When a surface Al atom (bonded to 3 O and H; 0.2 Å above the adsorbate-free surface's top heavy atom) beside reacted SiHMe3 (split into C2H7Si (on Al and O) and CH3 (on Al)) on bare α-Al2O3(0001) (coverage 0.73 per nm²) is calculated with r2SCAN+rVV10 (remark: other products may be lower), the shortest Al–O bond length is 1.70 Å, the largest bonded Al–O distance is 1.72 Å and the bond distance R(Al–H) is 1.78 Å.